r²SCAN, with a whole hole predicts that Al1 N3 Ti4 in P63/mmc (element: N, hole: whole) has a N K-edge energy at the first inflection point (full core hole) of 397.8 eV, a position of the first N K-edge XANES peak (full core hole) of 398.6 eV, a full-core-hole (FCH) N 1s photoabsorption cross section at the lowest-energy peak of 1.627 Mb and a photon energy of the most intense N 1s NEXAFS resonance with a full core hole of 398.6 eV.
r²SCAN, with a whole hole predicts that N3 Na3 W1 in Cc (element: N, hole: whole) has a N K-edge energy at the first inflection point (full core hole) of 397.1 eV, a position of the first N K-edge XANES peak (full core hole) of 400.0 eV, a full-core-hole (FCH) N 1s photoabsorption cross section at the lowest-energy peak of 1.714 Mb and a photon energy of the most intense N 1s NEXAFS resonance with a full core hole of 400.0 eV.
r²SCAN, with a whole hole gives Cs1 N1 O3 in Pmmn (element: N, hole: whole) a N K-edge energy at the first inflection point (full core hole) of 404.4 eV, a position of the first N K-edge XANES peak (full core hole) of 404.7 eV, a full-core-hole (FCH) N 1s photoabsorption cross section at the lowest-energy peak of 6.420 Mb and a photon energy of the most intense N 1s NEXAFS resonance with a full core hole of 404.7 eV.
r²SCAN, with a whole hole predicts that In1 Mg2 N4 Sb1 in Pmn21 (element: N, hole: whole) has a N K-edge energy at the first inflection point (full core hole) of 397.5 eV, a position of the first N K-edge XANES peak (full core hole) of 400.4 eV, a full-core-hole (FCH) N 1s photoabsorption cross section at the lowest-energy peak of 1.461 Mb and a photon energy of the most intense N 1s NEXAFS resonance with a full core hole of 400.4 eV.
r²SCAN, with a whole hole gives F6 H8 N2 Ti1 in P-3m1 (element: N, hole: whole) a N K-edge energy at the first inflection point (full core hole) of 405.0 eV, a position of the first N K-edge XANES peak (full core hole) of 405.5 eV, a full-core-hole (FCH) N 1s photoabsorption cross section at the lowest-energy peak of 7.739 Mb and a photon energy of the most intense N 1s NEXAFS resonance with a full core hole of 405.5 eV.